Calculated properties

| Crystal | System | Theory | Remark | Result |
|---|---|---|---|---|
| SiH3SiH2 adsorbed on Mo(110) | - | rev-vdW-DF2 | this method missed its lab check | formation energy (against SiH4(g) and H2(g)) -2.25 eV |
| CH2NH2 adsorbed on the Ir(111) surface | - | RPBE//rev-vdW-DF2 | the same calculation in rev-vdW-DF2 missed its lab check | formation energy (against CH4(g), NH3(g) and H2(g)) 0.82 eV |
| SiF2N(CH3)2 on Si-terminated Mo3Si(110) | - | r2SCAN+rVV10//rev-vdW-DF2 | the same calculation in rev-vdW-DF2 missed its lab check | formation energy (against CH4(g), NH3(g), SiH4(g), HF(g) and H2(g)) -2.71 eV |
| a-In-Ga-O (In:Ga = 2:1) containing an F_i defect | fluoride when the charge is -1, F bridging Ga, In and In at 2.11, 2.16 and 2.22 Å respectively, Fermi level at the CB minimum, chemical potential set by ½F2 | r²SCAN | a learned potential made the glass; not checked against measurements; one site in one model | formation energy (charge -1) -2.68 eV |
| SiHI2 on the Co/Si-terminated (100) surface of CoSi | - | optB88-vdW//rev-vdW-DF2 | the same calculation in rev-vdW-DF2 missed its lab check | formation energy (against HI(g), SiH4(g) and H2(g)) -3.66 eV |
| F on O's site in amorphous InGaZnO4 | at an O site originally bonded to Ga at 1.86 Å, In at 2.17 Å, Zn at 2.18 Å, Zn at 2.19 Å, Fermi level at the conduction band minimum, against ½F2 and ½O2 | r²SCAN | a learned potential made the glass; not checked against measurements; one site in one model; in a larger cell the conduction band may take its electrons | formation energy (charge -1) 0.37 eV |
| ring fragment cyclo[C(CH2CH3)CH2CH2CHCH] adsorbed on the Si-terminated NiSi2(111) facet | - | rev-vdW-DF2 | this method missed its lab check | formation energy (against CH4(g) and H2(g)) 5.12 eV |
| cyclo[C(CF3)CHC(CF3)OSiO] adsorbed on Rh(211) | - | rev-vdW-DF2 | this method missed its lab check | formation energy (against HF(g), CH4(g), H2O(g), SiH4(g) and H2(g)) 5.12 eV |